Computed values

formula, functional, result
cubic SiC2N4(110) covered by cubic AlP(110), r2SCAN+rVV10 with HSE06 band edges, valence band offset ΔE_v (positive if lower in SiC2N4) 1.57 eV; conduction band offset ΔE_c (positive if lower in SiC2N4) -1.73 eV
orthorhombic BeSiN2(010) covered by rhombohedral B(01-12), r2SCAN+rVV10 with HSE06 band edges, valence band offset ΔE_v (positive if lower in BeSiN2) 3.58 eV; conduction band offset ΔE_c (positive if lower in BeSiN2) -0.872 eV